First-principles data

Compound & System & Method & Remark & Stable charge state across the a-InGa$_{3}$Zn$_{2}$O$_{8}$ band gap [e] \\
\hline
interstitial B near the a-Al$_{2}$O$_{3}$/a-InGa$_{3}$Zn$_{2}$O$_{8}$ interface & 1.4 Å into the amorphous InGa3Zn2O8 from interface 2, bonded to 4 O at charge +3, bonded to 1 Ga + 2 O at charge +1 & r2SCAN meta-GGA & one site in one model; shallow levels aren't counted; includes a wider rearrangement of the stack; its depth differs with its charge & 3 \\